Simulation summary

Ba5P2OSe [P4/mmm] was studied in DFT (PBEsol), where its elastic constant C13 equals 21.34 GPa, its elastic constant C33 equals 80.12 GPa, its elastic constant C44 equals 18.53 GPa, its Poisson's ratio νH in the Hill approximation equals 0.267, its longitudinal sound velocity vl (polycrystalline) equals 3.896 km/s and its transverse wave speed cT in a polycrystalline solid equals 2.196 km/s. GaGeP [No. 156] was studied in DFT (PBEsol), where its elastic constant C13 equals 34.05 GPa, its elastic constant C33 equals 168.2 GPa, its elastic constant C44 equals 45.89 GPa, its median energy of optical transitions equals 3.754 eV, its Poisson's ratio νH in the Hill approximation equals 0.228 and its theoretical Vickers hardness (Hv, empirical model) equals 7.820 GPa.